Calculated properties

* As dangling bond (backed by one Al, one Ga and one In) with added Cl near the interface of Al2O3 on As-terminated In0.5Ga0.5As(001), 0.8 Å into the In0.5Ga0.5As from interface 2, the lower As-terminated (001) face of In0.5Ga0.5As against Al2O3: HISS (remark: one site in one model; the defect moves or rebonds away from this site; the site was built around H, so may be tight; a lower structure may be missing; the passivant doesn't stay bonded at the defect; includes a wider rearrangement of the stack; not checked against measurements) reaction energy ΔE of passivation by atom exchange with Cl₂ molecules, for a Fermi level in the middle of the In₀.₅Ga₀.₅As band gap (ΔE < 0 if exothermic) -1.35 eV, passivation reaction energy (negative if exothermic) from HCl, releasing 1/2 H2 (Fermi level at mid-gap of In0.5Ga0.5As) -0.33 eV
* an O vacancy with added Cl near the interface of amorphous Al2O3 on amorphous InGaZnO4, 2.4 Å into the amorphous InGaZnO4 from interface 1: HISS (remark: one site in one model; a nearby site is lower; a lower state of another sort isn't counted; a lower structure may be missing; not checked against measurements) passivation energy with respect to molecular Cl₂ for EF at midgap of amorphous InGaZnO₄ (exothermic < 0) -1.14 eV, E_reaction (passivation by HCl, −1/2 H₂) at EF = E_midgap of a-InGaZnO₄, negative for exothermic -0.12 eV